DFT results

* LaSiAl [P63/mmc, no. 194], fixed LaGaAl cell: HSE (remark: doubtful) density of electronic states g(E) within roughly 0.2 eV on either side of the Fermi level 0.211 states/eV per atom
* Zr2VRh [P4/mmm], on the lattice of Ta2VRh: GGA-PBEsol density of electronic states g(E) within roughly 0.2 eV on either side of the Fermi level 1.050 states/eV per atom, mean Fermi speed 3.525 10⁵ m/s
* In4NP2As [R3m, no. 160], at 4 GPa: r²SCAN density of electronic states g(E) within roughly 0.2 eV on either side of the Fermi level 0.063 states/eV per atom
* AlZr6Sn [P-6m2]: HSE density of electronic states g(E) within roughly 0.2 eV on either side of the Fermi level 0.450 states/eV per atom
* TiVInC [P-3m1, no. 164]: MS-PBEl density of electronic states g(E) within roughly 0.2 eV on either side of the Fermi level 0.584 states/eV per atom
* NbZn2 [I4/mmm]: TM (remark: doubtful: the cell isn't fully relaxed) density of electronic states g(E) within roughly 0.2 eV on either side of the Fermi level 0.296 states/eV per atom, mean Fermi speed 6.781 10⁵ m/s
* Ru7Al2 [P-3m1, no. 164]: GGA-PBEsol density of electronic states g(E) within roughly 0.2 eV on either side of the Fermi level 0.949 states/eV per atom, electron spin polarization in an energy window around EF -14.34 %, G_VRH 84.99 GPa, E_Hill 230.4 GPa, C11 441.4 GPa, C12 212.5 GPa
* W3SSe5 [P3m1, no. 156]: r2SCAN+rVV10 density of electronic states g(E) within roughly 0.2 eV on either side of the Fermi level 0.365 states/eV per atom, G_VRH 28.19 GPa, E_Hill 69.79 GPa, C11 154.2 GPa, C12 -2.77 GPa, C13 27.06 GPa
* Ti4ZnC2Sb [P-6m2, no. 187], fixed Ti4AuC2Sb cell: vdW-DF2 density of electronic states g(E) within roughly 0.2 eV on either side of the Fermi level 0.675 states/eV per atom
* InGa3NAs3 [Pm, no. 6]: HSE density of electronic states g(E) within roughly 0.2 eV on either side of the Fermi level 0.015 states/eV per atom
* ScZr2Al [P4/mmm, no. 123]: DFT-LDA density of electronic states g(E) within roughly 0.2 eV on either side of the Fermi level 1.151 states/eV per atom, mean Fermi speed 2.523 10⁵ m/s, G_VRH 42.00 GPa, E_Hill 109.6 GPa, C11 140.5 GPa, C12 63.71 GPa
* Ti4TaAg3Al2 [P4mm, no. 99]: HISS density of electronic states g(E) within roughly 0.2 eV on either side of the Fermi level 0.680 states/eV per atom
* CaYRh2 [P4/mmm, no. 123]: HSE (remark: doubtful) density of electronic states g(E) within roughly 0.2 eV on either side of the Fermi level 0.338 states/eV per atom, mean Fermi speed 6.686 10⁵ m/s
* Ru2GaAl [Fm-3m, no. 225], fixed Co2GaAl cell: HSE density of electronic states g(E) within roughly 0.2 eV on either side of the Fermi level 0.509 states/eV per atom, mean Fermi speed 7.519 10⁵ m/s
* BaMg2Cu2 [I4/mmm, no. 139], +0.75% axial strain in the [001] direction: r2SCAN+SOC density of electronic states g(E) within roughly 0.2 eV on either side of the Fermi level 0.536 states/eV per atom, strain energy per atom 0.119 meV atom⁻¹, uniaxial stress (+ tensile, − compressive) 0.270 GPa
* WPtCd [P4/nmm, no. 129], -1.5% equibiaxial strain in (001): LDA (VWN) density of electronic states g(E) within roughly 0.2 eV on either side of the Fermi level 0.426 states/eV per atom
* Cu3Au-type PtNi3, ε_biax = +2% in the (110) plane, all other strains zero: WC density of electronic states g(E) within roughly 0.2 eV on either side of the Fermi level 1.682 states/eV per atom, mean Fermi speed 2.463 10⁵ m/s, electron spin polarization in an energy window around EF -66.27 %, maximum local spin moment 0.732 μB
* Ti5W [P4/mmm, no. 123]: optB86b-vdW density of electronic states g(E) within roughly 0.2 eV on either side of the Fermi level 1.999 states/eV per atom
* MgHfPd2 [Fm-3m]: HSE density of electronic states g(E) within roughly 0.2 eV on either side of the Fermi level 0.457 states/eV per atom, mean Fermi speed 7.426 10⁵ m/s
* Zr5Mo2 [I4/mmm]: OFR2 density of electronic states g(E) within roughly 0.2 eV on either side of the Fermi level 1.560 states/eV per atom
* WSTe [P-3m1, no. 164], fixed HfSTe cell: optB88-vdW density of electronic states g(E) within roughly 0.2 eV on either side of the Fermi level 0.571 states/eV per atom
* SrCdZn2Si2 [P-3m1]: optB86b-vdW density of electronic states g(E) within roughly 0.2 eV on either side of the Fermi level 0.223 states/eV per atom
* La4GaPS2 [P2/m]: HISS+SOC density of electronic states g(E) within roughly 0.2 eV on either side of the Fermi level 0.211 states/eV per atom
* MoVS4 [P-6m2]: GGA-PBEsol density of electronic states g(E) within roughly 0.2 eV on either side of the Fermi level 0.283 states/eV per atom, electron spin polarization in an energy window around EF -40.16 %, maximum local spin moment 0.942 μB